When the dimer configuration H-Si(O)-S-Si-Cl strained by +2% is calculated with GGA-PBE, the energy cost of strain and steric crowding is 1.06 eV per dimer and the ionization energy is 5.39 eV.
When the HO-Si(CH2)-O-Si-CCH dimer configuration is calculated with GGA-PBE, the energy cost of strain and steric crowding is 1.12 eV per dimer.
We ran GGA-PBE on HO–Si(O)–NH–Si–NH2 dimers at −1% strain and found that its energy cost of strain and steric crowding is 0.56 eV per dimer and its ionization energy is 3.50 eV.
When the −0.5%-strained surface terminated by HS–Si–Si(NH)–OCH3 dimers is calculated with GGA-PBE, the energy cost of strain and steric crowding is 0.98 eV per dimer and the ionization energy is 3.93 eV.
We ran GGA-PBE on the Si–O–Si(O)(O) dimer terminated by F (left) and NH2 (right) at −1% strain and found that its energy cost of strain and steric crowding is 0.10 eV per dimer and its ionization energy is 4.92 eV.
When a surface with H–Si(O)–O–Si–SH dimers is calculated with GGA-PBE, the energy cost of strain and steric crowding is 0.78 eV per dimer and the ionization energy is 4.96 eV.
When HO–Si–Si–CCH dimers at −0.5% strain is calculated with GGA-PBE, the energy cost of strain and steric crowding is 0.05 eV per dimer and the ionization energy is 4.33 eV.
When the Cl–Si–Si–Cl surface dimer is calculated with GGA-PBE, the energy cost of strain and steric crowding is 0.13 eV per dimer and the ionization energy is 5.67 eV.
When F–Si–NH–Si(O)–F dimers at −1% strain is calculated with GGA-PBE, the energy cost of strain and steric crowding is 0.62 eV per dimer and the ionization energy is 5.42 eV.
When Br–Si–NH–Si–H surface dimer (ε = +2%) is calculated with GGA-PBE, the energy cost of strain and steric crowding is 0.08 eV per dimer and the ionization energy is 4.55 eV.
We ran GGA-PBE on HO–Si–Si–H dimers at −1% strain and found that its energy cost of strain and steric crowding is 0.02 eV per dimer and its ionization energy is 4.35 eV.
When the silicon dimer terminated by HO– (left) and –CH3 (right) is calculated with GGA-PBE, the energy cost of strain and steric crowding is 0.11 eV per dimer and the ionization energy is 3.98 eV.
We ran GGA-PBE on the Si(NH)–Si dimer terminated by H (left) and CH3 (right) and strained by +0.5% and found that its energy cost of strain and steric crowding is 1.24 eV per dimer and its ionization energy is 3.96 eV.
When the H–Si(NH)–O–Si(O)(O)–OCH3 dimer under +2% strain is calculated with GGA-PBE, the energy cost of strain and steric crowding is 1.01 eV per dimer and the ionization energy is 3.82 eV.
When the H3CO–Si–CH2–Si–H dimer under +1.5% strain is calculated with GGA-PBE, the energy cost of strain and steric crowding is 0.19 eV per dimer and the ionization energy is 3.58 eV.
When the F–Si(O)(O)–S–Si–OH dimer under +0.5% strain is calculated with GGA-PBE, the energy cost of strain and steric crowding is 0.61 eV per dimer and the ionization energy is 5.20 eV.
We ran GGA-PBE on H3C–Si(NH)–Si–H dimers at +2% strain and found that its energy cost of strain and steric crowding is 1.14 eV per dimer and its ionization energy is 3.74 eV.
When the NC-Si-CH2-Si(O)(O)-F dimer configuration (ε = −1%) is calculated with GGA-PBE, the energy cost of strain and steric crowding is 1.22 eV per dimer and the ionization energy is 6.34 eV.
We ran GGA-PBE on H3CO–Si(O)–Si–CH3 dimers at +1% strain and found that its energy cost of strain and steric crowding is 0.89 eV per dimer and its ionization energy is 3.89 eV.
When the Si(O)(O)–Si dimer bearing HO on the left and NH2 on the right (+0.5% applied strain) is calculated with GGA-PBE, the energy cost of strain and steric crowding is 0.50 eV per dimer.
We ran GGA-PBE on the −0.5% strained, functionalized Si surface made up of H-Si-Si-NH2 dimers and found that its energy cost of strain and steric crowding is 0.06 eV per dimer and its ionization energy is 4.06 eV.
When the H3CO–Si–CH2–Si–CH3 surface dimer is calculated with GGA-PBE, the energy cost of strain and steric crowding is 0.97 eV per dimer and the ionization energy is 3.46 eV.
We ran GGA-PBE on NC–Si(NH)–O–Si–H dimers at −1% strain and found that its energy cost of strain and steric crowding is 1.19 eV per dimer and its ionization energy is 6.77 eV.
We ran GGA-PBE on the Cl–Si(NH)–O–Si–NH2 dimer under +2% strain and found that its energy cost of strain and steric crowding is 0.60 eV per dimer.
When the H2P–Si(O)–Si–H surface dimer at +0.5% strain is calculated with GGA-PBE, the energy cost of strain and steric crowding is 0.99 eV per dimer and the ionization energy is 4.75 eV.
We ran GGA-PBE on NC–Si–Si–F dimers and found that its energy cost of strain and steric crowding is 0.36 eV per dimer.
We ran GGA-PBE on a surface of H3C–Si–O–Si(NH)–NH2 dimers and found that its energy cost of strain and steric crowding is 0.98 eV per dimer and its ionization energy is 3.88 eV.
We ran GGA-PBE on a surface terminated by H3CO–Si(O)–Si–H dimers and found that its energy cost of strain and steric crowding is 0.85 eV per dimer and its ionization energy is 4.36 eV.
We ran GGA-PBE on H2N–Si–S–Si–OH dimers at +0.5% strain and found that its energy cost of strain and steric crowding is 0.12 eV per dimer and its ionization energy is 4.43 eV.
When the silicon dimer capped by H3CO (left) and F (right) is calculated with GGA-PBE, the energy cost of strain and steric crowding is 0.24 eV per dimer and the ionization energy is 4.96 eV.
When F–Si–O–Si(NH)(O)–OCH3 dimers is calculated with GGA-PBE, the energy cost of strain and steric crowding is 0.85 eV per dimer and the ionization energy is 4.10 eV.
We ran GGA-PBE on the H3C-Si(O)(O)-S-Si-OH dimer model with +0.5% imposed strain and found that its energy cost of strain and steric crowding is 0.97 eV per dimer and its ionization energy is 4.34 eV.